Fe₂HoBaO₅ [Pmma, #51] / r²SCAN+U / compression modulus 143 GPa
Hf₂Se₃ [P2₁/m, #11] / r2SCAN / compression modulus 61 GPa
Al₂NiSc [Cmcm, #63] / r2SCAN / compression modulus 114 GPa
RhNi₆Mo₂ [C2/m, #12] / r2SCAN / compression modulus 255 GPa
Al₁₂Cu₇La₂ [P3̄, #147] / r2SCAN / compression modulus 98 GPa
hexagonal potassium antimonide / r²SCAN+rVV10 / compression modulus 14 GPa
Al₃CoHf₃Ge₂ [P6̄2m, #189] / r2SCAN / compression modulus 136 GPa
thiospinel Rh₄FeCuS₈ / r2SCAN / compression modulus 115 GPa
SnSc₄S₂ [Cmcm, #63] / r2SCAN / compression modulus 89 GPa
GaZnON [Pmc2₁, #26] / r2SCAN / compression modulus 160 GPa
FeCrV₂ [P4/mmm, #123] / r2SCAN / compression modulus 114 GPa
CuAl(SO4)2Cl·14H2O [P-1] / r²SCAN+rVV10 / compression modulus 33 GPa
C₇H₉NO₂ [P1̄, #2] / r²SCAN+rVV10 / compression modulus 16 GPa
titanium dioxide (TiO₂) [Pnma, #62] / r2SCAN / compression modulus 24 GPa; vs measured: TiO2 (phase not stated): bulk modulus 214 GPa (adiabatic)
Rh₇Ti [Fm3̄m, #225] / r2SCAN / compression modulus 268 GPa
Zr2VSe4 [C2/m] / r2SCAN / compression modulus 70 GPa
RuMn₃Ti₄ [P4/mmm, #123] / r2SCAN / compression modulus 119 GPa
Ba4Pt2CuZn [P-6m2] / r²SCAN+rVV10 / compression modulus 22 GPa
Sc2RuAuC [P4/mmm] / r2SCAN / compression modulus 148 GPa
Hf3TiZn2 [P4mm] / r2SCAN / compression modulus 118 GPa
MgFeRh2 [P4/mmm] / r2SCAN / compression modulus 162 GPa
SrAuSi3 [I4mm] / r2SCAN / compression modulus 90 GPa
Fe₂LaBa₃O₉ [P3̄m1, #164] / r²SCAN+U / compression modulus 116 GPa
Sr2Y2Sn2S [I4/mmm] / r2SCAN / compression modulus 47 GPa